(101)-oriented α-cristobalite SiO2 with a single-silanol surface concentration of 4.9 × 10¹⁴ cm⁻², surface O atom (bonded to Si, and to Zr of the adsorbate; 0.4 Å below the adsorbate-free surface's top heavy atom) beside reacted Zr(OiPr)4 (turned into C12H29O4Zr (with H from the slab, on O)), coverage 0.61 per nm²
functional: PBEsol ΔSCF on r2SCAN+rVV10 geometries
remark: its lab check passed, but had no case like this; other products may be lower
O 1s binding energy (referenced to the vacuum level of the adsorbate-free surface, calibrated to one measured line): 535.74 eV
ΔEB(O 1s) relative to the substrate line: -2.20 eV